Computed values

Formula	Theory	Nearest-neighbor distance from adsorbate Ru to surface Ru [Å]	Shortest C–Ru bond length between adsorbate and surface [Å]	Shortest H–Ru bond length between adsorbate and surface [Å]	Longest C-C bond length in the adsorbate [Å]	C-H bond length of the adsorbed species [Å]	Largest Ru-C bond length inside the adsorbate [Å]
Ru(CH2CHCHCH2)(CO) adsorbed on the Ru(0001) surface	rev-vdW-DF2	2.37	1.99	1.99	1.47	1.14	2.08